Simulation summary

Task: estimate the PBEsol on r²SCAN+rVV10 geometries result for a free-standing (100) film of 2 cation layers cut from α-PbO2-type (Pbcn) TiO2 (indexed on a 4.5 × 5.5 × 4.9 Å cell, bare) (remark: not checked against measurements; these methods wrongly put other TiO2 phases below rutile).
Answer: energy of the crystal that it was cut from relative to the bulk rutile (P42/mnm) phase -23.0 meV per cation